First-principles data

Crystal; Space group; System; Theory; Remark; Result
CoPtNi2GeSi; P4mm; -; mBEEF; -; volume 12.0 Å^3/atom
Cu2 O2 Pb1 Se2 Sr1; P3m1; on the lattice of SrPbCu2O2S2; r²SCAN+rVV10; without LO-TO splitting; highest Γ-point phonon frequency 541 cm-1